Simulation summary

## CdHg₂Te₃ (cadmium mercury telluride) [Cmc2₁]
DFT-r2SCAN results
K_0: 40 GPa

## SiN₂(110) [Pa3̄], thickness t = 4.7 Å
DFT-HSE06 results
mean nearest-neighbour (NN) spacing: 1.567 Å
distance between the top and bottom atomic planes of the slab: 4.658 Å
shortest nearest-neighbor distance: 1.406 Å

## HgP₂ (mercury phosphide) [P6₃/mmc], (112̄0)-oriented surface, thickness t = 6.6 Å
DFT-r2SCAN results
work function φ: 5.03 eV

## Sr₃CaCd₄P₆ (strontium calcium cadmium phosphide) [Cm]
DFT-r2SCAN results
m_e*: 0.26 m_0

## MnAlTe₄ (manganese aluminum telluride) [P2/m], 2D slab, layer count 1
mBEEF results
net spin moment: 0.47 μ_B/atom

## Ni-Al compound NiAl₂, thin (100)-oriented layer, ~8 Å thick ({100} of the parent tetragonal lattice), outermost Al replaced by Ga
DFT-HSE06 results
calculated energy gap: 0.00 eV

## MgZnGa4O8 [C2/m], neutral Mg-on-Ga antisite (4-fold site), 28-atom cell, from the pure elements
r²SCAN+D3(BJ)-ATM results
remark: doubtful: it includes the strain energy of another functional's geometry
E_f: 0.24 eV

## CdHgTe2 [P21/c], sheet, 1 layer
HSE12 results
calculated direct gap E_g,dir: 2.439 eV